First-principles data

compound & case & functional & remark & areal density of Hf(film)–W(electrode) contacts [per nm²] & shortest Hf(film)–W(electrode) distance [Å] & ⟨d⟩ of Hf(film)–W(electrode) contacts [Å] \\
\hline
short-circuited W(110)/Hf₀.₅Zr₀.₅O₂(001)/W(110) capacitor with a polar Pca2_1 film & 8 cation planes thick, ordered alloy, bcc W strained to fit the film, abrupt single-domain model, polarization counted from cubic fluorite, with 1/2 O removed for each outermost cation at its top interface, polarized toward the top interface, at the interface that the polarization points toward & r2SCAN+rVV10 & not checked against measurements; the film reconstructed here & 15.1 & 2.80 & 3.26 \\